r2SCAN meta-GGA run on K3Na(SeS)(CO3) [P1] finished: shear modulus = 12 GPa, Young's modulus = 30 GPa
r2SCAN+rVV10 run on monoclinic KBi₂VO₆ [Cc] finished: shear modulus = 22 GPa, Young's modulus = 59 GPa
r2SCAN meta-GGA run on tetragonal P₂SeS₄ [I4̄] finished: shear modulus = 10 GPa, Young's modulus = 25 GPa
r2SCAN+rVV10 run on hexagonal BaMgAsF [P6₃mc] finished: shear modulus = 32 GPa, Young's modulus = 80 GPa